DFT results

NbCl4 (C2/m) by DFT-HSE06 -> theoretical band gap 2.02 eV
CaCd₂Sb₂ (P3̄m1) by DFT-HSE06 -> theoretical band gap 0.81 eV
cinnabar-type HgSe (P3221) by DFT-HSE06 -> theoretical band gap 1.42 eV; vs measured: HgSe (F-43m): band gap 0.0 eV (zero-gap material)
KOCN (P3̄m1) by DFT-HSE06 -> theoretical band gap 5.69 eV